Simulation summary

1. monoclinic Ta6O (C2/m, monoclinic): HSE electronic density of states near the Fermi level (within about 0.2 eV) 0.409 states/eV per atom
2. tetragonal ZrMoRu (I4mm, tetragonal): GGA-PBEsol volume 16.5 Å^3/atom
3. tetragonal MnPt4 (I4/m, tetragonal): r2SCAN+SOC (remark: not the ground state) electronic density of states near the Fermi level (within about 0.2 eV) 0.906 states/eV per atom, largest local magnetic moment (spin contribution) 4.074 μB, maximum absolute site-resolved orbital moment m_orb 0.028 μB
4. monoclinic Ta2Li (P21/m, monoclinic), under 10 GPa: r²SCAN first-shell Li bond distance (max.) 3.404 Å, volume change -10.95 %